First-principles data

We ran r²SCAN on InBr2I [P6_3/mmc, No. 194] and found that its volume is 47.8 Å³ per atom.
When TaRhCo [P6_3/mmc, No. 194] (+3% (0001) biaxial strain) is calculated with r²SCAN, the density of states within about 0.2 eV of the Fermi level is 0.969 states/eV per atom, the energy relative to the unstrained cell is 40.38 meV/atom and the mean in-plane stress, positive in tension is 14.99 GPa.
When Mg3Sc3Zn2Al [P-62m, No. 189] is calculated with HSE06, the bulk modulus is 62 GPa.
We ran r²SCAN+D3(BJ) on Sb4Se3 [Pnma, No. 62] (at 1 GPa) and found that its longest distance from Sb to its first shell of neighbours is 2.880 Å and its change in volume is -6.904 %.
We ran r²SCAN on Rb2Li2OBr2 [I4/mmm, No. 139] and found that its mean electron mass is 0.40 electron masses.
When CuSn2 [C2/m] is calculated with PBEsol, the electron-phonon coupling constant λ is 0.607 and the electrons' mean free path at 300 K is 8.574 nm.
When Te [P3_121, No. 152] (at 0.5 GPa) is calculated with HSE06, the computed smallest direct gap is 0.834 eV. As measured, Te (P3121) at ambient pressure has a band gap of 0.33 eV (298 K).
When YCd2AsO6 [R3, No. 146] is calculated with r²SCAN, the static permittivity is 19.7.